Computed values

Formula, Space group, Case, Functional, IPA optical dielectric constant
monoclinic LiNdS2, No. 6, "gap: HSE06, wavelength: 589, thickness: 500", PBE with independent particles and HSE06's gap, 6.20